First-principles data

Within PBEsol, Li₂AuCl [Fm-3m] is found to have a calculated smallest direct gap of 0.664 eV. In₂AlP₂As [P3m1] was studied in PET-OMat-S (machine-learned potential), where its formation energy equals -0.32 eV/atom.